PBEsol gives the (11-20) surface of Hf2ZrC2N (P3m1) (6.5 Å film) a specific surface energy of 3.5 J/m². HSE06 predicts that a neutral mercury-on-magnesium antisite in MgCd₂HgTe₄ (I4̄2m) (40-atom simulation cell, with respect to the elemental phases) has a formation energy of 1.5 eV. r²SCAN gives MnFe5Co2 (Cmm2) (remark: doubtful) an atomic volume of 12 Å³ per atom. PBE0 predicts that AgInSe2O8 (C2/m) has a calculated widest gap in the density of states around EF of 3.813 eV and a calculated E_LUMO − E_HOMO of 3.813 eV. r²SCAN gives cadmium on the cobalt site in Heusler FeCo₂Ga (site fraction 1/16) an a-axis lattice constant of 5.741 Å, an average bond length at the dopant site (8 nearest neighbors) of 2.617 Å and a ΔV_atom/V_atom of 3.748 %. HSE06 gives the neutral oxygen vacancy in Ba₂Mg₂Sb₂O (P6₃/mmc) (42-atom supercell) a calculated E_LUMO − E_HOMO of 0.722 eV. r²SCAN gives Hf3VN4 (Pm-3m) (remark: not the ground state) a heat of formation of -1.8 eV/atom. MACE-MPA-0 (machine-learned potential) predicts that neutral interstitial tellurium in Pb₇Se₄Te₃ (Cm) (42-atom simulation cell, with respect to the elemental phases) has a formation energy of 1.7 eV. HSE06 predicts that silicon on the sulfur site in Cu₃AsS₄ (P4̄3m) (site fraction 1/16) has a substitution energy of 2.6 eV. r²SCAN predicts that the (10-10) surface of MgY3N (R-3c) (5.9 Å film) has a mean distance to the closest neighbouring atom of 2.416 Å, a slab thickness between the outermost nuclei of 5.755 Å and a shortest nearest-neighbor distance of 2.069 Å. vdW-DF-cx gives a (110) slab of ScHfIr₂ (P4/mmm) (thickness t = 11.0 Å) a calculated band gap of 0.0 eV. r²SCAN gives a (112̄0) slab of HfMoN₂ (P6̄m2) (thickness t = 7.3 Å) a mean distance to the closest neighbouring atom of 2.114 Å, a slab thickness between the outermost nuclei of 6.043 Å and a shortest nearest-neighbor distance of 2.012 Å. r²SCAN predicts that the neutral iron vacancy in Mn₂FeSi (I4/mmm) (32-atom simulation cell, with respect to the elemental phases) (remark: doubtful: the cells may differ in a second way, such as a distortion that only some of them made, so their differences needn't come from the stated change) has a formation energy of 0.4 eV. r²SCAN predicts that MgAs₂ (Pna2₁) has a density ρ of 3.591 g/cm³, a mean distance to the closest neighbouring atom of 2.472 Å, an a-axis lattice constant of 10.24 Å, a lattice parameter b of 5.613 Å, a lattice constant c of 5.602 Å and a mean As–neighbor distance (2 nearest neighbors) of 2.427 Å. HSE06 gives the (100) surface of Hf2TiNbN4 (I-4m2) (4.4 Å film) a work function φ of 2.3 eV. SOGGA gives the (100) surface of VO2 (I4/m) (15.0 Å film) a total magnetic moment per atom of 0.3 Bohr magnetons per atom. r²SCAN gives CaZn₃Ta₄N₄O₈ (P4̄2m) a calculated band gap of 0.8 eV. PBEsol gives the neutral gold vacancy in LaPdAuSn₂ (P4/nmm) (30-atom supercell) a near-Fermi-level density of states (DOS, window half-width ≈ 0.4 eV) of 0.476 states/eV per atom. r²SCAN predicts that the neutral yttrium vacancy in Mg₃Y₃PtGa₂ (P31m) (27-atom supercell) has a near-Fermi-level density of states (DOS, window half-width ≈ 0.4 eV) of 0.715 states/eV per atom. HSE06 predicts that the neutral iridium vacancy (14-fold site) in Mg₂Ta₂Ir₃ (R3̄m) (28-atom supercell) has a near-Fermi-level density of states (DOS, window half-width ≈ 0.4 eV) of 0.360 states/eV per atom. r2SCAN+rVV10 predicts that the (100) surface of Ti2CuH2 (I4/mmm) (6.2 Å film) has a near-Fermi-level density of states (DOS, window half-width ≈ 0.2 eV) of 0.542 states/eV per atom. PBEsol predicts that Si₂CGe (Cm) has an atomic volume of 16 Å³ per atom. r2SCAN+D3(BJ) predicts that a neutral S vacancy (site 2 of 4) in TaMoS4 (R3m) (24-atom cell) has an avg. 1NN radial relaxation around the defect (+ outward, − inward) of 0.162 Å and a largest displacement of a host atom of 0.364 Å. r²SCAN gives the (101) surface of rutile MoO2 (P42/mnm) (7.8 Å film) (remark: doubtful: differences from other cells or methods may come from unequal k-meshes, smearings or other settings) a highest spin moment of any atom of 0.891 μB. PET-OMat-S (machine-learned potential) predicts that Mg₂Rh₂Zn (P4/mbm) has an incompressibility of 98 GPa. HSE06 gives tin on the antimony site (4-fold site) in La₂IrNi₄Sb₃ (P4̄m2) (16.7% Sn doping) a near-Fermi-level density of states (DOS, window half-width ≈ 0.4 eV) of 0.627 states/eV per atom. HISS predicts that cadmium on the aluminum site (site 1 of 3) in Ca₂Pt₃CuAl₄ (C222) (site fraction 1/12) has a near-Fermi-level density of states (DOS, window half-width ≈ 0.4 eV) of 0.338 states/eV per atom. PBEsol gives a (112̄0) slab of GeSi₃C (R3̄m) (thickness t = 7.2 Å) a work function φ of 4.8 eV. r²SCAN predicts that silver on the germanium site in GeHfO₃ (R3m) (site fraction 1/7) has a total magnetization of the cell of 1 μB and a highest spin moment of any atom of 0.054 μB. BEEF-vdW gives the (010) surface of NbW3Mo8 (Cmmm) (4.7 Å film) a work function φ of 4.3 eV. HSEsol gives the neutral nickel vacancy (4-fold site) in CoNi₅S₈ (I4̄m2) (28-atom supercell) a near-Fermi-level density of states (DOS, window half-width ≈ 0.4 eV) of 0.302 states/eV per atom. SCAN gives an ultrathin sheet of ordered GeS₀.₅Se₀.₅ (Pmc2₁) (3-layer stack) (remark: doubtful) a CBM depth below vacuum of 3.8 eV.